DFT results

LuTe3 (lutetium tritelluride) (Cmcm) was studied in r2SCAN+rVV10, where its spin polarisation of the current, negative for the minority spin equals 0.00 %, its root-mean-square Fermi velocity equals 14.91 10⁵ m/s, its lowest plasma frequency of any direction equals 0.59 eV, its resistivity times mean free path equals 20.2 10⁻¹⁶ Ω m², its resistivity times mean free path, along the best axis equals 13.0 10⁻¹⁶ Ω m² and its plasma frequency along a equals 7.28 eV.